Simulation summary

rock-salt TaC (space group Fm-3m); r2SCAN + Boltzmann transport (remark: this method missed its lab check; the phonons aren't converged); resistivity due to electron-phonon scattering at 295 K: 21.0 μΩ cm; resistivity due to electron-phonon scattering at 373 K: 27.2 μΩ cm
Pd2In (space group Pnma); r2SCAN+SOC + Boltzmann transport (remark: the same calculation in r2SCAN missed its lab check); electron-phonon resistivity at 295 K along [100]: 24.7 μΩ cm; ρb(295 K), phonon-limited: 10.4 μΩ cm; ρph along the c axis at 295 K: 7.52 μΩ cm; average electrical resistivity over crystal directions at 295 K, phonon scattering only: 11.1 μΩ cm